{"formula": "bixbyite In2O3", "case": "In-site Ba, In position of site symmetry S6, defect charge -1", "xc": "HSE", "remark": "rough, as an atom is too loosely held to be harmonic", "on-site force constant of Ba (softest direction) [eV/Å²]": 4.5, "on-site force constant of Ba (intermediate direction) [eV/Å²]": 14.3, "on-site force constant of Ba (stiffest direction) [eV/Å²]": 14.3}